Calculated properties

Compound & Symmetry & System & Method & Remark & Result \\
\hline
gas-phase dissociative electron attachment e⁻ + Mo(MeCp)(CO)(NO) → Mo(MeCp)(CO) + NO⁻ & - & - & B2GP-PLYP-D3(BJ)//ωB97X-D3(BJ) & not checked against measurements; a ground state's spin is unsure; spin-contaminated & thermodynamic threshold energy at 0 K 3.87 eV \\
Ag at the Σ19 (331)[1-10] symmetric tilt grain boundary in fcc Cu & - & substituting for Cu, 0.9 solute atoms per nm² & PBEsol + Landauer transport & the same calculation in r2SCAN missed its lab check on pure metals' clean boundaries; may not be converged & ΔRA relative to the clean boundary 0.014 fΩ m²; ASR (area-specific resistance) 0.266 fΩ m²; average reflection probability R 23.5 %; Landauer G/A 0.8850 ×10¹⁵ S/m² \\
a-InGaZnO4 at a low density of 4.75 g/cm³ & - & Zn atom (with a share of the trapped electrons; neighbours O at 1.85 and 2.05 Å; nearest metal In at 2.53 Å; 2.18 Å from the defect) at an O vacancy (charge 0; the missing O was bonded to 1 In and 2 Zn; nearest metals In at 2.0 Å, Zn at 2.2 Å, Zn at 2.6 Å, Ga at 3.1 Å and Ga at 3.3 Å) & DFT (r2SCAN) & such values missed their lab check; a learned potential made the glass; includes a lasting rearrangement of the glass; the sign means little, as η is near 1 & ⁶⁷Zn quadrupole coupling C_Q (eQV_zz/h) 46.3 MHz; electric-field-gradient (EFG) asymmetry η 0.86 \\
isolated Mo adatom on Ta(110) whose top layer contains Ni at a fraction of 1/4 & - & - & DFT-PBEsol & the added element's arrangement is assumed & minimum adatom–Ta distance at the TS of the lowest-barrier hop 2.36 Å; adatom height at the transition state of the easiest hop, relative to the clean surface's outermost atom 1.79 Å; q_Bader at the saddle point of the easiest hop -0.30 e; unsigned Hirshfeld spin moment of the adatom in the transition state for the easiest hop 0.00 μB \\
In-Ga-Zn oxide (amorphous, 5:1:3 metal atomic ratio) & - & O atom (bonded to 2 In and 2 Zn; 3.14 Å from the defect) at an O vacancy (charge 0; the missing O was bonded to 1 Ga and 2 Zn; nearest metals Ga at 1.6 Å, Zn at 1.7 Å, Zn at 1.7 Å, Zn at 3.0 Å and Zn at 3.2 Å) & DFT (r2SCAN) & not checked against measurements; a learned potential made the glass; with the core hole its sign may differ & initial-state oxygen 1s core-electron binding energy minus its mean value in the film without defects 0.35 eV; defect-induced initial-state shift in the O 1s binding energy of the same atom 0.01 eV \\
MoSi2 & - & step along [001] on the (110) surface, C11b structure, unreconstructed, one layer high, from the vicinal (310) surface with terraces 4.5 Å wide & LDA on rescaled PBEsol geometries & such dipoles came out smaller than the few measured ones & step dipole per period along the edge (positive values lower the work function) -0.371 D \\
Ca2Cu2Ga & Immm & r2SCAN-optimized geometry with lattice parameters a < b < c & LAK & - & ballistic conductance per unit area across the (001) plane 0.223 ×10¹⁵ S/m²; ballistic conductance per unit area across the (100) plane 0.554 ×10¹⁵ S/m²; ballistic conductance per unit area across the (010) plane 0.441 ×10¹⁵ S/m²; ballistic conductance per unit area across the (110) plane 0.563 ×10¹⁵ S/m²; ballistic conductance per unit area across the (101) plane 0.530 ×10¹⁵ S/m²; ballistic conductance per unit area across the (011) plane 0.395 ×10¹⁵ S/m² \\
gas-phase dissociative electron attachment e⁻ + Et2S2 → CH3CHSSCH2CH3 + H⁻ & - & parent molecule: diethyl disulfide & B2GP-PLYP-D3(BJ)//ωB97X-D3(BJ) & not checked against measurements & thermodynamic threshold energy at 0 K 3.40 eV \\
hydrogenated amorphous carbon (a-C:H, 36 at.% H, C96H54 cell) & - & one HF molecule, passing through the 21-membered carbon ring at one cell's bottleneck, centered 1.37 Å from the nearest atom of the glass before gas insertion, closest approach H to H 1.56 Å & r2SCAN on r2SCAN+rVV10 geometries & not checked against measurements; the glass is a bond-switching model & permeation energy barrier ΔE_perm (top of the easiest pathway through the glass, with the free gas as zero) 0.68 eV; migration energy E_m (deepest site to the peak of the lowest-barrier path across the glass) 1.15 eV \\
a-HfO2 (6.7 OH/nm²) & - & reaction O-[C3H7Cl2Si]* + Hf(NMe2)4 → O-Hf(NMe2)3* + [C3H7Cl2Si]NMe2* (Hf(NMe2)4 = tetrakis(dimethylamido)hafnium) at a full inhibitor layer of trichloro(propyl)silane (bound by Si(nPr)Cl3 + H* → SiC3H7Cl2* + HCl; 2.5 per nm²), A = 1.19 nm², P = 10 Pa & transition-state theory on rev-vdW-DF2//r2SCAN+rVV10 & not checked against measurements; one patch of a glass that a learned potential made; other bonds change too; with estimated vibrations & log10 of the net rate per site in s⁻¹ at 150 °C, ignoring competing reactions -30.8; log10 of the net rate per site in s⁻¹ at 250 °C, ignoring competing reactions -26.2; log10 of the net rate per site in s⁻¹ at 350 °C, ignoring competing reactions -23.3 \\
Cu* + Al(CH3)2ClI* → Cu(CH3)* + Al(CH3)ClI* on Al-terminated θ-CuAl2(001) & - & - & harmonic transition-state theory on r2SCAN+rVV10//rev-vdW-DF2 & the same calculation in rev-vdW-DF2 missed its lab check on barriers; the surface itself rearranges; the path may rise further; only an estimate, as no saddle converged & log10 of the forward reaction rate per site in s⁻¹ at unit coverages and 200 °C 7.0; log10 of the forward reaction rate per site in s⁻¹ at unit coverages and 300 °C 7.9; log10 of the forward reaction rate per site in s⁻¹ at unit coverages and 400 °C 8.5 \\
In-Ga-Zn oxide (amorphous, 2:1:3 metal atomic ratio) & - & O atom (bonded to 2 In and 1 Ga at 1.82 to 2.15 Å), undefected host, quenched structure no. 1 & LAK on r2SCAN geometries & such values missed their lab check; a learned potential made the glass & ¹⁷O NMR quadrupolar coupling parameter C_Q 5.29 MHz \\